Simulation summary

La1 O7 Rb1 Ta2 in P4/mmm, tetragonal / r2SCAN meta-GGA / total magnetic moment per atom 0.00 μ_B/atom
Ge1 Na1 O5 Ta1 in C2/c, monoclinic / r2SCAN meta-GGA / total magnetic moment per atom 0.00 μ_B/atom
Pt1 Sn1 Zn1 in Pnma, orthorhombic / r²SCAN+rVV10 / total magnetic moment per atom 0.00 μ_B/atom
BaAgCuTe2 in P21/c / r²SCAN+rVV10 / total magnetic moment per atom 0.00 μ_B/atom
cubic double perovskite Ba2MgWO6 / r²SCAN+U / total magnetic moment per atom 0.00 μ_B/atom
Mo1 O6 Rh2 in P42/mnm, tetragonal / r²SCAN+U / total magnetic moment per atom 0.00 μ_B/atom
hexagonal Rb2GeF6 in P63mc, hexagonal / r2SCAN meta-GGA / total magnetic moment per atom 0.00 μ_B/atom
Ge3 In1 Si6 in I-4m2, tetragonal / DFT (PBEsol) / total magnetic moment per atom 0.00 μ_B/atom